Simulation summary

According to r2SCAN+D3(BJ), C<sub>8</sub>H<sub>6</sub>N<sub>2</sub>O<sub>2</sub>Te<sub>4</sub> (space group P-1) has a ρ<sub>calc</sub> of 3.496 g/cm³, an average nearest-neighbor distance of 1.365 angstrom, a unit-cell parameter a of 4.239 angstrom, a b-axis lattice constant of 6.834 angstrom, a c of 11.50 angstrom and an average first-shell bond length around the Te site of 2.059 angstrom.